First-principles data

PBEsol predicts that ZrNbO4 (R-3m) (-2.25% uniaxial strain along [11-20]) has a c of 17.49 Å, a ρ of 6.584 g/cm^3, an average nearest-neighbor distance of 2.146 Å, a shortest Nb–neighbor distance in the first coordination shell of 2.140 Å, a longest Nb–X distance (X = first-shell neighbor) of 2.162 Å and an average strain perpendicular to the loading direction of 0.968 %.
PBE predicts that Na4Cl3Br (I4/mmm) (+1.5% biaxial strain in the (100) plane) has a c of 11.71 Å, a ρ of 2.343 g/cm^3, an average nearest-neighbor distance of 2.857 Å, a shortest Cl–neighbor distance in the first coordination shell of 2.835 Å, a longest Cl–X distance (X = first-shell neighbor) of 2.936 Å and a strain component in the direction normal to (100) of -0.720 %.
PBE predicts that SrPdZnGe2 (I-4m2) (+1.5% uniaxial strain along [100]) has a c of 10.67 Å, a ρ of 6.539 g/cm^3, an average nearest-neighbor distance of 2.732 Å, a shortest Zn–neighbor distance in the first coordination shell of 2.574 Å, a longest Zn–X distance (X = first-shell neighbor) of 2.602 Å and an average strain perpendicular to the loading direction of -0.344 %.
PBEsol predicts that CsPbI3 (I4/mcm) (+2.4% uniaxial strain along [100]) has a c of 12.67 Å, a ρ of 5.058 g/cm^3, an average nearest-neighbor distance of 3.307 Å, a shortest I–neighbor distance in the first coordination shell of 3.161 Å, a longest I–X distance (X = first-shell neighbor) of 3.168 Å and an average strain perpendicular to the loading direction of -0.899 %.
r2SCAN gives Sr3HfTi2O9 (P4/mmm) (-0.5% biaxial strain in the (100) plane) a c of 11.83 Å, a ρ of 6.005 g/cm^3, an average nearest-neighbor distance of 2.121 Å, a shortest Hf–neighbor distance in the first coordination shell of 1.987 Å, a longest Hf–X distance (X = first-shell neighbor) of 2.070 Å and a strain component in the direction normal to (100) of 0.270 %.
r2SCAN predicts that SnO2 (P6222) (at 4 GPa) (remark: doubtful) has a c of 6.824 Å.
When unstrained Ge3N4 (rhombohedral, R-3) is measured, the density is 5.25 g/cm³ (pycnometry). When unstrained Ge3N4 (β, P63/m) is measured, a = 8.038, c = 3.074 Å. PBEsol gives beta-Ge3N4 (+1.5% uniaxial strain along [1-100]) a c of 3.077 Å, a ρ of 5.228 g/cm^3, an average nearest-neighbor distance of 1.839 Å, a shortest Ge–neighbor distance in the first coordination shell of 1.837 Å, a longest Ge–X distance (X = first-shell neighbor) of 1.858 Å and an average strain perpendicular to the loading direction of -0.449 %.
PBEsol gives Sr3Co2O5Br2 (I4/mmm) (remark: doubtful) a c of 26.30 Å.